According to WC, trigonal Ti5Hf4Ni9 in P31m (remark: doubtful: it includes the strain energy of another functional's geometry) has a mixing energy relative to NiTi and NiHf in the P31m structure of -3.731 meV atom⁻¹.

According to r²SCAN, SrCa2Zn9 in R-3m has a ΔH_f of -0.27 eV per atom.

At the GGA-PBEsol level, a neutral C vacancy (site 1 of 2) in Hf4C3Ge in P63/mmc (48-atom cell, from the pure elements) (remark: doubtful) shows a formation energy E_f of 2.12 eV.

At the r²SCAN level, the (100) surface of Ru2Rh3Pt4 in C2/m (16.4 Å film) shows a calculated bandgap energy of 0.00 eV.

At the r²SCAN level, tetragonal In3Hf12Mg in P4/mmm shows a ΔH_f of -0.11 eV per atom.

According to r²SCAN, a (110)-oriented surface of cubic ZnAg2Mg in Fm-3m (11.3 Å film) has a DOS within ~0.2 eV of E_F of 0.363 states/eV per atom.

According to HSE, rhombohedral La8Sb5S3 in R-3m has an atomic volume of 31.2 Å³ per atom.

According to r2SCANh, a neutral He interstitial in YbCd2Sb2 in P-3m1 (30-atom cell) (remark: 4f levels left out) has a calculated largest E_g near the Fermi energy of 0.927 eV and a calculated gap between the highest occupied and lowest unoccupied levels of 0.927 eV.